Calculated properties

CsLuSc2Zr2N6 [P-3m1, #164] by PBEsol -> net magnetization 0.00 μB/atom
Fe [Fmmm] by r2SCAN -> formation energy from the elements 0.10 eV per atom
half-Heusler HfPtSn, neutral vacant platinum site by r2SCAN -> ΔM_tot per vacancy 0.00 μB
thorium germanide ThGe2 [Cmcm, #63], (021) surface plane by r2SCAN (remark: on (021), next to Ge and Th) -> DFT-r2SCAN energy of side-by-side H2 dissociation products -0.69 eV
yttrium sulfide Y2S3 [R-3c, #167] by r2SCAN -> ⟨γ⟩_Wulff 0.59 J/m^2, Wulff area ratio A_{hkl}/A_total for the dominant form 63 %, Wulff shape flatness 1.56, crystal elongation from the Wulff construction 1, sphericity of the Wulff shape 0.84, energy of formation of a 5 nm nanocrystal -2.255 eV per atom
lanthanum copper silicide LaCu2Si2 [I4/mmm, #139] by r2SCAN -> atomic volume 17.0 A^3/atom
Ra(NO3)2 [P2_1/m, #11] by r²SCAN+rVV10 -> formation energy from the elements -1.18 eV per atom
ordered Ti3Si4Te0.5S0.5 [Imm2, #44] by r2SCAN -> atomic volume 15.6 A^3/atom
Cs15AgPd8I16Cl32 [C2, #5] by HSEsol -> formation energy from the elements -1.19 eV per atom
CuAu6Al2 intermetallic [P-62m, #189] by r2SCAN -> atomic volume 16.2 A^3/atom
CaHg3Cd3O6(OH)Cl [P-3m1, #164] by HSE06+D3 -> atomic volume 16.0 A^3/atom
clinoenstatite-type MgGeO3 by r2SCAN -> self-trapped hole (STH) binding energy 0.70 eV, energy of the self-trapped hole level above the valence band maximum 2.04 eV
LiGdHg7Zn7Se8S8 [Cm], (010) surface by r²SCAN+rVV10 (remark: perhaps lowered by a distortion) -> specific surface energy 0.56 J/m^2
cobalt aluminum germanide CoAl6Ge2 [P-62m, #189] by r2SCAN -> bulk modulus K 95 GPa
Ni(HNO3)(NO3)2 [Pc, #7] by r²SCAN+U+rVV10 -> shear modulus μ 10 GPa, Young's modulus of elasticity 26 GPa
Pt2SbP3 [P21] by r²SCAN+rVV10 -> ρ_calc 9.67 g/cc, energy relative to competing phases 121 meV atom⁻¹, atomization energy per atom 4.87 eV per atom